formula	symmetry	case	method	surface energy [J m⁻²]
Sr4Nb4O11	P4/mmm, no. 123	(211) facet	r2SCAN	1.3